Calculated properties

crystal  system  theory  remark  ΔE_ads relative to the clean surface (positive = weaker adsorption) [eV]
adsorbed SiH3SiHSiH3 on the silicon-terminated (111) surface of CoSi2 already bearing 3.6 CO per square nanometer  supercell area of 1.12 nm²  rev-vdW-DF2  this method missed its lab check on clean surfaces; an adsorbed state may be short-lived; a bond is so stretched that an adsorbate may be little more than its pieces  0.70
Mo((CH3)3CN)2Cl2 adsorbed on Mo(110) precovered with 2.3 (CH3)3CN per nm²  supercell area of 1.75 nm²  r²SCAN+rVV10//rev-vdW-DF2  the same calculation in rev-vdW-DF2 missed its lab check on clean surfaces; it may split as it lands; an adsorbed state may be short-lived  1.98
CH2(ads) on Ir(111) with an initial EtCp coverage of 1.9 per nm²  supercell area of 1.61 nm²  r²SCAN+rVV10//rev-vdW-DF2  the same calculation in rev-vdW-DF2 missed its lab check on clean surfaces; an adsorbed state may be short-lived; the clean surface's cell may differ in width  0.13
adsorbed HI on the aluminum-terminated (001) surface of θ-phase CuAl2 precovered by 6.8 iodine atoms per square nanometer  supercell area of 1.46 nm²  RPBE//rev-vdW-DF2  the same calculation in rev-vdW-DF2 missed its lab check on clean surfaces; an adsorbed state may be short-lived  0.09
SiH2CH3 adsorbate on Ni/Si-terminated NiSi(111) with a preadsorbed iPr-dad density of 0.6 nm⁻²  1.54 nm² cell, iPr-dad: 1,4-diisopropyl-1,4-diazabutadiene  RPBE//rev-vdW-DF2  the same calculation in rev-vdW-DF2 missed its lab check on clean surfaces; the clean surface's cell may differ in width  0.07